{"compound": "low-density a-InGaZnO4 model with ρ = 4.75 g·cm⁻³", "system": "Ga atom (bonded to 4 O; 3.49 Å from the defect) at an O vacancy holding one H (charge +1; as H on metal; the missing O was bonded to 2 In, 1 Ga and 1 Zn; nearest metals Ga at 2.0 Å, In at 2.0 Å, In at 2.5 Å, Zn at 2.8 Å and Zn at 3.5 Å)", "method": "r2SCAN meta-GGA", "remark": "not checked against measurements; a learned potential made the glass; without the cell's charged background, about 0.2 eV higher per unit of positive charge; with the core hole its sign may differ", "initial-state Ga 1s core-level shift (CLS) from the mean Ga binding energy in the defect-free film [eV]": 0.22, "change in the atom's initial-state Ga 1s binding energy on introducing the defect [eV]": 0.01}